With DFT (r2SCAN), we obtain for Rb12Zn17GeS24 (P1) (no spin) a ΔE<sub>f</sub> of -1.1 eV per atom.
Calculations on ThHf2Se6 (P-31m) with r2SCAN+D4 yield a ΔE<sub>f</sub> of -1.6 eV per atom.